Calculations on I4/mmm Sr2ZnN2(001) on P63/mmc MoS2(0001) with r²SCAN+rVV10 yield an ideal work of separation of 0.725 J/m2, a shortest distance across the interface of 3.18 Å and an interface dipole (ID) of -2.91 eV.
With r²SCAN+rVV10, we obtain for the zinc oxide (10-10) (P6_3mc)/alumina(01-12) (R-3c) interface an ideal work of separation of 1.39 J/m2, a shortest distance across the interface of 1.86 Å and an interface dipole (ID) of 0.360 eV.